Computed values

compound, space group, system, theory, remark, result
hydroxylated rutile SnO2(110) with 4.7 on-top OH and 4.7 bridging OH per square nanometre, -, "reaction O-InMe(dmp)* + H2O → O-In(OH)(dmp)* + CH4 (co-reactant's ligand exchange; following O-H* + InMe2(dmp) → O-InMe(dmp)* + CH4; the grafted In is bonded to two OH of the surface; dmp = 3-dimethylaminopropyl), 1.29 nm² simulation cell", RPBE//r2SCAN+rVV10, r2SCAN+rVV10 missed its lab check on barriers; a higher saddle may lie on the way; a lower path may exist; sensitive to the slab's thickness, activation energy from the adsorbed state 1.55 eV; apparent activation energy (TS relative to the separated reactants) 1.25 eV; reverse activation energy from the adsorbed products 2.01 eV
"clean, distorted cubic TaN(100) surface", -, "surface Ta atom (bonded to 5 N, and to Cl of the adsorbate; 0.6 Å below the adsorbate-free surface's top heavy atom) beside intact adsorbed AlMe2Cl, adsorbed at a surface density of 0.65 × 10¹⁴ per cm²", PBEsol ΔSCF on r2SCAN+rVV10 geometries, "its lab check passed, but had no case like this; the thin slab distorts; the surface is metastable, as it has a lower form; the slab is probably too thin, so it may be 0.4 eV off", XPS chemical shift of Ta 4f7/2 from the substrate component -0.14 eV
reaction Ni(dmap)2* → Ni(CH3N(CH3)CH2C(CH3)O)(dmap)* + H* on Ni/Si-terminated NiSi(111) precovered with 7.8 Ni per nm², -, "1.54 nm² cell, dmap: 1-dimethylamino-2-propoxide", rev-vdW-DF2, "this method missed its lab check on clean surfaces' barriers; the barrier may be too high, as the path starts above the reactants' lowest state; the clean surface was searched harder than the layer; it binds differently on the clean surface", "ΔΔE_TS (covered − clean, each vs. gas phase) 0.81 eV"
a-InGaZnO4 with 6.9 surface OH sites per nm², -, "band of the torsion of CH3 bonded to C (2 modes per cell) at the reacting site before the step O-SiH2(NHtBu)* + H2O → O-SiH2(OH)* + tBuNH2 (earlier: SiH2(NHtBu)2 binds at O-H and loses NHtBu as tBuNH2), slab model with a cell area of 1.2 nm²", DFT-PBEsol, "not checked against measurements; one small patch, and a learned potential made the glass", surface-normal component of the infrared intensity per cell 0.0 km/mol
a-InGaZnO (In:Ga:Zn = 5:1:3), -, "O atom (neighbours Zn at 1.92 Å (which has 4 O), In at 2.06 Å (5 O), In at 2.18 Å (5 O), In at 2.59 Å (4 O); 3.6 Å from the defect) at an O vacancy (charge 0; the missing O was bonded to 2 In, 1 Ga and 1 Zn; nearest metals In at 1.7 Å, In at 1.9 Å, Zn at 2.6 Å, Ga at 3.2 Å and Ga at 3.3 Å)", LAK on r2SCAN geometries, such values missed their lab check; a learned potential made the glass, ¹⁷O quadrupole coupling constant (C_Q) 2.78 MHz; η (EFG) 0.33
diamond-cubic Ge, -, "Ga(Ge)–V(Ge), at the measured lattice, charge -1, atom: Ga with 3 Ge at 2.42 Å, part of the defect", r2SCAN ΔSCF, "such values missed their lab check, which had only other elements; the ground state's spin is unsure; one k-point can split like atoms by about 0.3 eV; less sure, as charge may have moved towards the hole", Ga 2p XPS chemical shift vs. Ga on the Ge site (q = -1) 0.49 eV; final-state component of the Ga 2p CLS (vs. Ga_Ge with q = -1) -0.11 eV
single Sn atom adsorbed on bare Si(100) in the p(2×2) asymmetric-dimer reconstruction, -, -, transition-state theory on r2SCAN+rVV10, this method missed its lab check on barriers; the search for paths was incomplete; probably depends on the cell's size; assumes that the spin changes freely along the path, single-path hopping rate in the second most favorable direction at 25 °C 72000 s⁻¹; single-path hopping rate in the second most favorable direction at 100 °C 2.6e+06 s⁻¹; single-path hopping rate in the second most favorable direction at 250 °C 1.6e+08 s⁻¹; single-path hopping rate in the second most favorable direction at 400 °C 1.5e+09 s⁻¹
wurtzite GaN, P63mc, "Cd on Ga's site next to Zn on Ga's site, charge -1, spin 1/2, about C1 symmetry, nucleus: Ga with 4 N at 1.92 to 1.95 Å, 1.92 Å from the atom with the most spin", DFT-HSE06, the isotropic part lacks core polarization, A_iso(⁶⁹Ga) -85.0 MHz; axial hyperfine coupling constant b of ⁶⁹Ga (with A∥ = a + 2b) -1.87 MHz
SiO2 on (1-100)-oriented SiC (4H polytype), -, Si atom (bonded to 3 O at 1.62 to 1.69 Å and 1 Si at 2.48 Å; 1.2 Å from the defect's centre; 3.7 Å into the amorphous SiO2 from the interface) at an O vacancy (charge 0; 2.6 Å into the amorphous SiO2 from the interface) in a stack, r2SCAN ΔSCF on HSE06 geometries, atoms' shifts narrowly missed their lab check; one small model of the interface; the frozen core made Si's shifts 12% too large in test molecules, Si 2p core-level shift (CLS) referenced to the same atom in the defect-free cell -0.80 eV
"CoCp2 adsorbed on Si0.5Ge0.5(100), with OH on each dimer's Si and H on its Ge, on alternate sides of the row", -, 0.82 intact molecules per nm², ωB97M-V//r2SCAN+rVV10, not checked against measurements; one random arrangement of the alloy, binding energy to the surface (negative if bound) -0.81 eV
Ge at the Σ5 (210)[001] symmetric tilt grain boundary in fcc Ir, -, one solute atom per 0.83 nm², RPBE, only its sign in r2SCAN was checked against measurements; the fracture surfaces are metastable, "free-surface minus interface segregation energy per solute atom (Rice-Wang, negative = embrittling), with the most stable site on either fracture surface -1.32 eV"
"a-SiOₓ (x = 1.5, Si44O66 model)", -, one N2 molecule, rev-vdW-DF2 on r2SCAN+rVV10 geometries, not checked against measurements; the glass is a bond-switching model; in some cells a lower site may be missing, "incorporation energy at the lowest-energy site (relative to the isolated gas species, negative if bound, median of 5 supercells) -0.25 eV"